First-principles data

orthorhombic germanium monosulfide, neutral Ge vacancy by r2SCAN+rVV10 -> change of the net moment by a vacancy 0.00 μB
Y2AlTe (space group Cmcm), neutral Al vacancy by r2SCAN+rVV10 -> change of the net moment by a vacancy 0.00 μB
LaNiB3O7 (space group Cmme), neutral O vacancy by r2SCANh -> change of the net moment by a vacancy 0.00 μB
BaZnS2 (space group Pnma), neutral Zn vacancy by r2SCAN+rVV10 -> change of the net moment by a vacancy 0.00 μB
CdSc2S4 (space group Fd-3m), neutral S vacancy by r2SCAN+rVV10 -> change of the net moment by a vacancy 0.00 μB
LaAgSb2 (space group P4/nmm), neutral La vacancy by r2SCAN+rVV10 -> change of the net moment by a vacancy 0.00 μB
MgPd3Ga2 (space group P-3m1), neutral Ga vacancy by r2SCAN -> change of the net moment by a vacancy 0.00 μB
TlPrTe2 (space group R-3m), neutral Tl vacancy by r2SCAN+rVV10 (remark: 4f moments left out) -> change of the net moment by a vacancy 0.00 μB
YAG (YAG), neutral O vacancy by r2SCAN -> change of the net moment by a vacancy 0.00 μB
PbHg2I6 (space group C2/c), neutral I vacancy by r2SCAN+rVV10 -> change of the net moment by a vacancy 0.00 μB
CaPd5As2 (space group Immm), neutral Ca vacancy by r2SCAN -> change of the net moment by a vacancy 0.00 μB
BaCu3O4 (space group Cmmm), neutral O vacancy by r2SCAN -> change of the net moment by a vacancy 0.00 μB